* MgO [Fm-3m], Na on Mg's site next to Na on Mg's site, charge 0, spin 1, about D2h symmetry, nucleus: Mg with 6 O at 2.07 to 2.20 Å, 4.5 Å from the atom with the most spin, mean of 4 alike: hybrid DFT (HSE06) (remark: HSE06, which gave the structure, may spread the hole too far) ²⁵Mg nuclear quadrupole coupling constant 3.56 MHz, asymmetry parameter η 0.21, Voronoi atomic spin population ρ 0.001 electrons